Computed values

When InAlO3 [P63/mmc] is calculated with DFT-r2SCAN, the magnetization M is 0.00 μ_B/atom.
When Mg<sub>6</sub>PdIn<sub>3</sub> [P4/mmm] is calculated with r²SCAN+rVV10, the magnetization M is 0.00 μ_B/atom.
We ran DFT-r2SCAN on TlVO3 [Pbcm] and found that its magnetization M is 0.00 μ_B/atom.
We ran DFT-r2SCAN on SrNi<sub>2</sub>Si [Pmmn] and found that its magnetization M is 0.00 μ_B/atom.
We ran r²SCANh on Ga<sub>16</sub>Sn<sub>7</sub>OsO<sub>32</sub> [Cm] and found that its magnetization M is 0.00 μ_B/atom.
We ran PBE0 on Ba3ZnNb2O9 [P-3m1] and found that its magnetization M is 0.00 μ_B/atom.
We ran DFT-r2SCAN on LiZrS<sub>2</sub> [R3m] and found that its magnetization M is 0.00 μ_B/atom.
When Cu4Al4MoO4(SO4)7 [Cm] is calculated with r²SCANh, the magnetization M is 0.00 μ_B/atom.